r2SCAN predicts that monoclinic WAs2(001) (C2/m, No. 12) (As-terminated, with W beneath) has a vertical relaxation of surface arsenic (negative towards the centre of the slab) of -0.24 angstrom.

r2SCAN gives tetragonal PtSe(100) (P42/mmc, No. 131) (terminated by half a plane of PtSe2, with Pt beneath) a vertical relaxation of surface platinum (negative towards the centre of the slab) of -0.44 angstrom and a vertical relaxation of surface selenium (negative towards the centre of the slab) of -0.18 angstrom.

r2SCAN predicts that the (01-1) surface of Gd2Si2O7 (P-1) (ending in O over O and GdO) has a vertical relaxation of surface oxygen (negative towards the centre of the slab) of -0.02 angstrom.

r2SCAN gives monoclinic Ti5MoC6(010) (C2/m, No. 12) (Ti2C2-terminated, with TiMoC2 beneath) a vertical relaxation of surface titanium (negative towards the centre of the slab) of -0.17 angstrom and a vertical relaxation of surface carbon (negative towards the centre of the slab) of -0.04 angstrom.

r2SCAN gives tetragonal SiO2(110) (I-42d, No. 122) (O-terminated, with Si beneath) a vertical relaxation of surface oxygen (negative towards the centre of the slab) of -0.04 angstrom.

r2SCAN gives tetragonal CrAu4(101) (I4/m, No. 87) (Au-terminated, with Au and Cr beneath) a vertical relaxation of surface gold (negative towards the centre of the slab) of -0.14 angstrom.

r2SCAN+rVV10 gives orthorhombic antiperovskite Ba3GeO(001) (terminated by 2 Ba, with Ba beneath) a vertical relaxation of surface barium (negative towards the centre of the slab) of -0.23 angstrom.

r2SCAN+rVV10 gives rhombohedral Sr8AuN4(0001) (R-3m, No. 166) (terminated by half a plane of Au, with 4 Sr beneath) a vertical relaxation of surface gold (negative towards the centre of the slab) of -0.03 angstrom.

r2SCAN predicts that orthorhombic Ag2SiS3(100) (Cmc21, No. 36) (AgS-terminated, with SiS beneath) has a vertical relaxation of surface silver (negative towards the centre of the slab) of -0.51 angstrom and a vertical relaxation of surface sulfur (negative towards the centre of the slab) of 0.07 angstrom.

r2SCAN gives the (100) facet of fresnoite (Ba2TiSi2O8) (O-terminated, with Ba beneath) a vertical relaxation of surface oxygen (negative towards the centre of the slab) of -0.12 angstrom.

r2SCAN predicts that monoclinic InNbO4(010) (C2/m, No. 12) (InNbO4-terminated, with InNbO4 beneath) has a vertical relaxation of surface niobium (negative towards the centre of the slab) of -0.11 angstrom and a vertical relaxation of surface indium (negative towards the centre of the slab) of 0.03 angstrom.

r2SCAN gives rhombohedral La2OSeF2(0001) (R-3m, No. 166) (F-terminated, with F and La beneath) a vertical relaxation of surface fluorine (negative towards the centre of the slab) of -0.07 angstrom.

r2SCAN predicts that tetragonal YNi4As2(211) (P42/mnm, No. 136) (Ni-terminated, with NiAs beneath) has a vertical relaxation of surface nickel (negative towards the centre of the slab) of -0.30 angstrom.

r2SCAN predicts that rhombohedral BaTa2O3(PO4)2(0001) (R-3m, No. 166) (terminated by half a plane of Ba, with O beneath) has a vertical relaxation of surface barium (negative towards the centre of the slab) of -0.36 angstrom.

r2SCAN gives triclinic Sr16Cu8O23(1-10) (P-1, No. 2) (Sr8O8-terminated, with Cu8O7 beneath) a vertical relaxation of surface strontium (negative towards the centre of the slab) of 0.00 angstrom and a vertical relaxation of surface oxygen (negative towards the centre of the slab) of -0.02 angstrom.

r2SCAN+rVV10 gives trigonal Sn3As2Se6(10-11) (P-3, No. 147) (Se-terminated, with SnAs beneath) a vertical relaxation of surface selenium (negative towards the centre of the slab) of -0.14 angstrom.

r2SCAN predicts that orthorhombic BaTiOF4(110) (Pbcm, No. 57) (F-terminated, with Ba beneath) has a vertical relaxation of surface fluorine (negative towards the centre of the slab) of -0.07 angstrom.

r2SCAN+rVV10 gives monoclinic ZrTeSeS(10-1) (P21/m, No. 11) (Se-terminated, with Zr beneath) a vertical relaxation of surface selenium (negative towards the centre of the slab) of 0.03 angstrom.

r2SCAN predicts that monoclinic V3S4(100) (C2/m, No. 12) (terminated by half a plane of V, with S beneath) has a vertical relaxation of surface vanadium (negative towards the centre of the slab) of -0.32 angstrom.

r2SCAN predicts that rhombohedral LiTbSe2(0001) (R-3m, No. 166) (terminated by half a plane of Li, with Se beneath) has a vertical relaxation of surface lithium (negative towards the centre of the slab) of -0.69 angstrom.

r2SCAN+U+rVV10 gives hexagonal Cs3Cr2Br9(10-11) (P63/mmc, No. 194) (Br-terminated, with Cs beneath) a vertical relaxation of surface bromine (negative towards the centre of the slab) of -0.03 angstrom.

r2SCAN gives tetragonal CaLaSn(103) (I4/mmm, No. 139) (terminated by half a plane of Ca, with La beneath) a vertical relaxation of surface calcium (negative towards the centre of the slab) of 0.20 angstrom.

r2SCAN predicts that monoclinic Sr2Sn(OH)8(010) (P21/c, No. 14) (H-terminated, with O beneath) has a vertical relaxation of surface hydrogen (negative towards the centre of the slab) of 0.28 angstrom.

r2SCAN predicts that the (10-10) surface of LaCo3Ga2 (P6/mmm) (ending in half a plane of Co over Co) has a vertical relaxation of surface cobalt (negative towards the centre of the slab) of -0.30 angstrom.